DFT results

According to one-shot HSE06 on r2SCAN+rVV10 orbitals and geometries, a slab model of the orthorhombic Pca21 ZrO₂ (110) surface (free-standing, 8 cation layers) (polar axis: c, biaxial strain: -3%, adsorbates: none) (remark: this method missed its lab check; it may have no barrier to the lower form; only metastable; the k-mesh can miss a band edge) has a bulk-referenced ionization potential on the side with the higher vacuum level of 7.73 eV and a depth of the bulk valence band maximum below the lower of the two surface vacuum levels of 6.86 eV.